1. chalcopyrite MgSnAs<sub>2</sub> (110), 8.7 Å thick film: HSE06@PBE theoretical minimum direct band gap 1.650 eV